DFT results

bare Co(0001), surface Co atom (bonded to 9 Co, and to Cl of the adsorbate; 0.1 Å above the adsorbate-free surface's top heavy atom; one of 9 alike) beside reacted PCl3 (split into P (on Co) and 3 × Cl (on Co)), coverage 1.19 per nm²
functional: r²SCAN ΔSCF on r²SCAN+rVV10 geometries
remark: its lab check passed, but had no case like this; other products may be lower; about the mean of a spin-split line
Co 2p3/2 core-level shift with respect to the substrate line: -0.14 eV
initial-state contribution to the substrate-referenced cobalt 2p3/2 binding-energy shift: -0.16 eV
final-state contribution to the Co 2p3/2 core-level shift relative to the substrate peak: 0.02 eV